Computed values

* CuMoSe3Te [Pm]: PBEsol+DMFT largest lasting magnetic moment of any d shell in the paramagnetic regime 0.242 Bohr magnetons, maximum short-time (τ = 0) d-shell moment 1.814 Bohr magnetons, quasiparticle mass enhancement 1/Z 1.101
* IrNi4 [Immm]: PBEsol+DMFT largest lasting magnetic moment of any d shell in the paramagnetic regime 0.284 Bohr magnetons, maximum short-time (τ = 0) d-shell moment 1.060 Bohr magnetons, quasiparticle mass enhancement 1/Z 1.808
* NiAs-type niobium monosulfide, at 5 GPa: PBEsol+DMFT largest lasting magnetic moment of any d shell in the paramagnetic regime 0.125 Bohr magnetons, maximum short-time (τ = 0) d-shell moment 1.689 Bohr magnetons, quasiparticle mass enhancement 1/Z 1.117
* CoPt2Ni8 [C2/m], (010) in-plane biaxial strain of -1%: PBEsol+DMFT largest lasting magnetic moment of any d shell in the paramagnetic regime 1.445 Bohr magnetons, maximum short-time (τ = 0) d-shell moment 1.817 Bohr magnetons, quasiparticle mass enhancement 1/Z 2.522
* Ru2Ni3Ag3 [Pmm2]: PBEsol+DMFT largest lasting magnetic moment of any d shell in the paramagnetic regime 0.813 Bohr magnetons, maximum short-time (τ = 0) d-shell moment 1.683 Bohr magnetons, quasiparticle mass enhancement 1/Z 1.875
* LaY2Co2B2O3 [I4/mmm], +1% biaxial strain in the (001) plane: PBEsol+DMFT largest lasting magnetic moment of any d shell in the paramagnetic regime 0.064 Bohr magnetons, maximum short-time (τ = 0) d-shell moment 1.343 Bohr magnetons, quasiparticle mass enhancement 1/Z 1.108
* CrCu5As [P4/mmm]: PBEsol+DMFT (remark: not the ground state) largest lasting magnetic moment of any d shell in the paramagnetic regime 4.152 Bohr magnetons, maximum short-time (τ = 0) d-shell moment 4.258 Bohr magnetons
* V4Fe5Ge [P4/mmm]: PBEsol+DMFT largest lasting magnetic moment of any d shell in the paramagnetic regime 0.972 Bohr magnetons, maximum short-time (τ = 0) d-shell moment 1.953 Bohr magnetons, quasiparticle mass enhancement 1/Z 2.111